Simulation summary

With HSE06 on r2SCAN geometries, we obtain for a Ga atom (bonded to 5 O at 1.84 to 1.99 Å) in Ga₂O₃ (amorphous) (defect-free, quenched sample 3) (remark: such values missed their lab check; a learned potential made the glass) a ⁷¹Ga QCC (C_Q) of -17.5 MHz.